Computed values

| Crystal | Symmetry | Theory | Remark | Magnetization M [Bohr magnetons per atom] |
|---|---|---|---|---|
| LuY2ScGa2Sb2O14 | C2/m, #12 | DFT-r2SCAN | - | 0.00 |
| Ti6PtPb | Pmna | DFT-r2SCAN | the magnetic order is undecided | 0.00 |
| GeOS | I212121, #24 | DFT-r2SCAN | - | 0.00 |
| Bi2FeInO6 | Pc, #7 | r2SCAN+U | - | 0.00 |
| Sr3MoO6 | P1, #1 | DFT-r2SCAN | - | 0.00 |
| Y2SnSbTe3 | R3m | vdW-DF-cx | - | 0.00 |
| ThOsSb3 | Pbcm, #57 | DFT-r2SCAN | - | 0.00 |
| Sr2CuO2Cl | R-3m, #166 | HSE06+D3 | - | 0.00 |
| ScTi6B4N5 | R3m, #160 | DFT-PBEsol | - | 0.00 |
| quicklime | P63/mmc, #194 | DFT-r2SCAN | - | 0.00 |
| Hf4CN3 | P63mc | DFT-r2SCAN | - | 0.00 |
| Al2CTe | Pna21, #33 | r2SCANh | - | 0.00 |